Formula; Case; Method; Remark; Weight of Co-centered 3d orbitals in the fragmented anion's excess-electron orbital [%]; Weight of Co-centered 4s orbitals in the fragmented anion's excess-electron orbital [%]; Square root of the mean-square radius of the fragmented anion's excess-electron orbital [Å]
gaseous Co(CO)2(NO)(SMe2); name: dicarbonyl(dimethyl sulfide)(nitrosyl)cobalt; ωB97M-V//ωB97X-D3(BJ); spin-contaminated; 87; 11; 1.0